Formula, Case, Functional, Remark, D_0 [eV]
RuO₂I₂ → RuOI₂ + O (gas phase), -, PBE0-D3(BJ)//ωB97X-D3(BJ), not checked against measurements; a ground state's spin is unsure, 3.97
gas-phase dissociation AlMeF2 → AlMeF + F, -, ωB97M-V//ωB97X-D3(BJ), not checked against measurements, 6.83
gas-phase dissociation SnMe2Et → SnMeEt + CH3, -, PBE0-D3(BJ)//ωB97X-D3(BJ), not checked against measurements, 1.70
Pd + CO dissociation channel of the isolated Pd(CO) molecule, -, CCSD(T)//ωB97X-D3(BJ), not checked against measurements, 1.87
vapor-phase SbCl₃(PH₃) splitting into neutral SbCl₃ and PH₃ fragments, -, PBE0-D3(BJ)//ωB97X-D3(BJ), not checked against measurements, 0.21
gas-phase dedimerization of (MgBr₂)2 to 2 MgBr₂, -, ωB97M-V//ωB97X-D3(BJ), not checked against measurements, 1.61
Co + SiCl₃ dissociation channel of the isolated Co(SiCl₃) molecule, -, PBE0-D3(BJ)//ωB97X-D3(BJ), not checked against measurements, 2.59
gas-phase dissociation Ta(tBu)Cl4 → Ta(tBu)Cl3 + Cl, -, PBE0-D3(BJ)//ωB97X-D3(BJ), not checked against measurements, 3.67
BHBr → BH + Br (gas phase), -, CCSD(T)//ωB97X-D3(BJ), not checked against measurements, 3.49
gas-phase dissociation SiEt2Cl → SiEt2 + Cl, -, B2GP-PLYP-D3(BJ)//ωB97X-D3(BJ), not checked against measurements, 3.84
vapor-phase C₂F₅CN splitting into neutral C₂F₅ and CN fragments, parent molecule: pentafluoropropionitrile, PBE0-D3(BJ)//ωB97X-D3(BJ), not checked against measurements, 4.74
gas-phase dissociation tBu → Me2C=CH2 + H, parent molecule: tert-butyl radical, B2GP-PLYP-D3(BJ)//ωB97X-D3(BJ), not checked against measurements, 1.48
the gas-phase dissociation AsO(OH)2 → As(OH)2 + O, -, r²SCAN-D4//ωB97X-D3(BJ), not checked against measurements, 3.81
the gas-phase dissociation SiCl2(SH) → SiCl2 + SH, -, ωB97M-V//ωB97X-D3(BJ), not checked against measurements, 1.87
the gas-phase dissociation MgCp(NHMe) → MgCp + NHMe, -, PBE0-D3(BJ)//ωB97X-D3(BJ), not checked against measurements, 2.94
vapor-phase WF₄(NH₂) splitting into neutral WF₄ and NH₂ fragments, -, PBE0-D3(BJ)//ωB97X-D3(BJ), not checked against measurements, 3.71